Computed values

crystal; case; theory; remark; result
a-In-Zn-O (cation ratio In:Zn = 5:1); "In atom (bonded to 6 O; 3.81 Å from the defect) at interstitial H (charge -1; as H on metal; nearest metals In at 1.9 Å, In at 1.9 Å, In at 3.1 Å, In at 3.3 Å and Zn at 3.4 Å)"; HSE06 on r²SCAN geometries; "such values missed their lab check, which had only other elements; a learned potential made the glass; usually not the lowest form at this charge"; indium-115 quadrupolar coupling C_Q 227 MHz
amorphous In-Ga oxide (In:Ga = 2:1); "In atom (bonded to 6 O; 3.07 Å from the defect) at interstitial H (charge +1; as a hydroxyl; nearest metals In at 2.5 Å, In at 2.5 Å, In at 2.6 Å, In at 2.9 Å and Ga at 3.0 Å)"; r2SCAN; "such values missed their lab check, which had only other elements; a learned potential made the glass"; "indium-115 quadrupolar coupling C_Q 168 MHz; EFG asymmetry parameter η 0.26"
amorphous In-Ga oxide (In:Ga = 3:1); "In atom (bonded to 5 O; to 6 O without the defect; 2.57 Å from the defect) at an O vacancy holding one H (charge -1; as H on metal; the missing O was bonded to 2 In and 2 Ga; nearest metals Ga at 1.8 Å, In at 2.3 Å, In at 2.6 Å, Ga at 3.4 Å and Ga at 3.5 Å)"; r2SCAN; "such values missed their lab check, which had only other elements; a learned potential made the glass; the structure isn't a minimum in HSE06; it may ionize in a larger cell; metals trap two of the electrons, and in HSE06 such forms are almost never as stable as charge +1; includes a lasting rearrangement of the glass; the sign means little, as η is near 1"; "indium-115 quadrupolar coupling C_Q 213 MHz; EFG asymmetry parameter η 0.97"
amorphous In2O3 (a-In2O3); In atom (bonded to 6 O at 2.12 to 2.26 Å), no defects, quench #6; r2SCAN; "such values missed their lab check, which had only other elements; a learned potential made the glass"; "indium-115 quadrupolar coupling C_Q 169 MHz; EFG asymmetry parameter η 0.52"
amorphous indium gallium zinc oxide with an atomic ratio of In:Ga:Zn = 3:1:1; "In atom (bonded to 5 O; 3.87 Å from the defect) at an O vacancy with one H 2.8 Å away (charge -1; as H on metal; the missing O was bonded to 3 In and 1 Ga; the metals nearest to the vacant site are Ga at 1.4 Å, In at 2.0 Å, In at 2.5 Å, In at 3.6 Å and Ga at 3.9 Å)"; LAK on r²SCAN geometries; "such values missed their lab check, which had only other elements; a learned potential made the glass; metals trap two of the electrons, and in HSE06 such forms are almost never as stable as charge +1"; indium-115 quadrupolar coupling C_Q 324 MHz
amorphous indium gallium zinc oxide with an atomic ratio of In:Ga:Zn = 5:1:6; In atom (bonded to 6 O at 2.03 to 2.35 Å), no defects, quench #5; HSE06 on r²SCAN geometries; "such values missed their lab check, which had only other elements; a learned potential made the glass"; indium-115 quadrupolar coupling C_Q -226 MHz